Simulation summary

compound	space group	functional	volume-specific absorption cross-section σ_abs/V of a small sphere in H₂O (400–700 nm) [μm²/μm³]	volume-specific absorption cross-section σ_abs/V of a small sphere in H₂O (700–1350 nm) [μm²/μm³]
Sn2AuAgSr	No. 119	r2SCAN meta-GGA	15	10
Sn2InMg	No. 123	r2SCAN meta-GGA	5.5	1.4
V2MoCr3	Cmmm	r2SCAN meta-GGA	7.0	5.0
PaPb2Ba3O9	No. 164	r2SCAN meta-GGA	6.1	2.8
AgCu2GaTe4	I-42m	r2SCAN+rVV10	9.1	27
RhBiTe	No. 31	r2SCAN meta-GGA	10	2.6
MgRh2Ir	Imm2	r2SCAN meta-GGA	9.6	3.0
GaAg2Mg5	No. 55	r2SCAN meta-GGA	8.6	2.1
Ag2ICl2	No. 71	r2SCAN+rVV10	27	5.8
Sc5Rh2Pt	I4/mcm	r2SCAN meta-GGA	15	5.3
Mo3BaTe3	No. 176	r2SCAN+rVV10	7.0	3.8
ZnIrNiBa	No. 160	r2SCAN meta-GGA	16	5.2
Pt2BaSi2	No. 12	r2SCAN meta-GGA	18	6.8
CaPd2SnSb	P4/nmm	r2SCAN meta-GGA	32	5.7
Mg2ScY	No. 225	r2SCAN meta-GGA	22	7.0
Zr12AuAl3	P4/mmm	r2SCAN meta-GGA	15	3.9
CuTi3C	No. 63	r2SCAN meta-GGA	17	5.0
BiAuSr	No. 194	r2SCAN+rVV10	14	2.1
Zr4C2PS	No. 187	r2SCAN meta-GGA	16	5.8
AuNi2Sc6	No. 71	r2SCAN meta-GGA	19	5.2
Bi4Y2LaCa	No. 10	r2SCAN+rVV10	13	8.7
Pd4SrSi12	No. 204	r2SCAN meta-GGA	14	5.2
Ni3MgLa2Sb4	No. 115	r2SCAN meta-GGA	15	5.8
InLa3	No. 194	r2SCAN meta-GGA	15	4.0